Task: estimate the r2SCAN+rVV10 result for YbCs2I4 (I4/mmm, No. 139).
Answer: net magnetization 0.00 μB per atom

Q: What does r²SCAN give for cubic NiGdSb?
A: The net magnetization is 0.00 μB per atom.

Task: estimate the r2SCAN+rVV10 result for antiperovskite SnBa3O (Pm-3m, No. 221).
Answer: net magnetization 0.00 μB per atom

Q: What does r2SCAN+U give for SrNiTeO6 (P312)?
A: The net magnetization is 0.00 μB per atom.

Task: estimate the PBE result for cubic Laves phase Os2La.
Answer: net magnetization 0.00 μB per atom

Task: estimate the r²SCAN result for CdRbCl3 (Pnma, No. 62).
Answer: net magnetization 0.00 μB per atom

Task: estimate the r2SCAN+rVV10 result for NaCsS2 (P6_3/mmc, No. 194).
Answer: net magnetization 0.00 μB per atom

Task: estimate the r2SCAN+rVV10 result for Ca2NF (I4_1/amd, No. 141).
Answer: net magnetization 0.00 μB per atom

Q: What does r2SCAN+rVV10 give for ZrGeSb (P4/nmm)?
A: The net magnetization is 0.00 μB per atom.

Task: estimate the HSE06+D3 result for YBi4O4Cl7 (P-1).
Answer: net magnetization 0.00 μB per atom

Q: What does r²SCAN give for TcCoAl4 (P4/mmm)?
A: The net magnetization is 0.16 μB per atom.

Task: estimate the r²SCAN result for TiIr2Be2 (I4/mmm).
Answer: net magnetization 0.00 μB per atom

Q: What does r²SCAN give for D022 Pd3Nb (I4/mmm, No. 139)?
A: The net magnetization is 0.00 μB per atom.

Q: What does HSE06+D3 give for Al2SbAs (Pmc2_1, No. 26)?
A: The net magnetization is 0.00 μB per atom.

Task: estimate the r²SCAN result for ZrCdTlF7 (Cmcm, No. 63).
Answer: net magnetization 0.00 μB per atom

Task: estimate the r2SCAN+U result for Ni2LaSrO6 (R32, No. 155).
Answer: net magnetization 0.10 μB per atom